Computed values

methylated amorphous SiO2 (a model of SiOCH), with 2.8 Si-CH3 and 1.4 OH per nm², reaction O-H* + RuCp2 → O-Ru(C5H5)* + CpH (RuCp2 = bis(cyclopentadienyl)ruthenium), 1.45 nm² cell / HSE06-D3(BJ)//r²SCAN+rVV10 (remark: r2SCAN+rVV10 missed its lab check on barriers; a lower path may exist; one patch of a glass that a learned potential made; the slab may have a lower form) / activation barrier from the adsorbed state: 2.30 eV / ΔE‡ relative to the separated reactants: 1.46 eV
CO2 on β-Mo2N(001) with both Mo and N atoms in the terminating layer / optB88-vdW//rev-vdW-DF2 (remark: the same calculation in rev-vdW-DF2 missed its lab check) / adsorption energy, with more negative values meaning stronger binding: -1.94 eV / formation energy w.r.t. H2O(g) + CH4(g) + H2(g): -0.07 eV